At the MACE-MPA-0 (machine-learned potential) level, SrAu2Al2 (No. 139) shows a ΔE_f of -0.6 eV atom⁻¹.

According to MS-PBEl, HfZr2Ga3Al6 (No. 69) (remark: doubtful: the cell isn't fully relaxed) has a calculated band gap of 0.0 eV.

At the DFT-HSE06 level, ZnHg3S4 (No. 38) shows a mixing enthalpy with respect to P42/mnm ZnS and P42/mnm HgS of 18.97 meV/atom.

At the DFT-PBEsol level, VFe5 (No. 65) shows a cell volume per atom of 10 Å³ per atom.

According to DFT-r2SCAN, Zr4PtCu (No. 65) has a DOS within ~0.2 eV of E_F of 0.709 states/eV per atom, a Drude plasma energy ħω_p averaged over directions of 3.530 eV and a (ρλ)_avg over directions of 15.62 10⁻¹⁶ Ω m².

At the DFT-r2SCAN level, MgSc2CSn (No. 123) shows a DOS within ~0.2 eV of E_F of 0.106 states/eV per atom, a Drude plasma energy ħω_p averaged over directions of 2.002 eV, a basal-plane Drude plasma energy ħω_p of 1.849 eV, a Drude ħω_p (c-axis component) of 2.276 eV, a (ρλ)_avg over directions of 67.55 10⁻¹⁶ Ω m² and a ρλ figure of merit for basal-plane transport of 77.61 10⁻¹⁶ Ω m².

At the Stillinger-Weber (force field) level, Zn5S2Se3 (No. 44) (-2.4% uniaxial strain parallel to [010]) shows an E_strained − E_unstrained of 3.474 meV/atom and a σ (uniaxial, tension positive) of -2.251 GPa.

According to DFT-PBEsol, In2B4P3Sb3 (No. 156) has a ΔE_f of 0.2 eV atom⁻¹.